DFT results

With DFT (PBEsol), we obtain for orthorhombic GaSc3InN5 [Imm2] (remark: without LO-TO splitting) a highest Γ-point phonon frequency of 642 cm⁻¹.

With r2SCAN meta-GGA, we obtain for tetragonal MnAl [P4/mmm] (at 5 GPa) (remark: doubtful; without LO-TO splitting) a highest Γ-point phonon frequency of 333 cm⁻¹.

Calculations on tetragonal Pt3Cd [P4/mmm] with DFT-LDA (remark: without LO-TO splitting) yield a highest Γ-point phonon frequency of 191 cm⁻¹.

With HSE06 hybrid DFT, we obtain for rhombohedral Ba2GaAl [R3m] (remark: without LO-TO splitting) a highest Γ-point phonon frequency of 301 cm⁻¹.

With DFT (PBEsol), we obtain for tetragonal MnRe3Ga4Si4 [I4mm] (remark: without LO-TO splitting) a highest Γ-point phonon frequency of 444 cm⁻¹.

With r2SCAN+D3(BJ), we obtain for monoclinic Hf2PtSe3STe2 [Cm] (remark: without LO-TO splitting) a highest Γ-point phonon frequency of 356 cm⁻¹.

Calculations on trigonal Cr2MoRh9 [P-3m1] with DFT (PBEsol) (remark: without LO-TO splitting) yield a highest Γ-point phonon frequency of 265 cm⁻¹.

With r2SCAN meta-GGA, we obtain for tetragonal Sc6Au4AlIn [I4/mmm] (remark: without LO-TO splitting) a highest Γ-point phonon frequency of 282 cm⁻¹.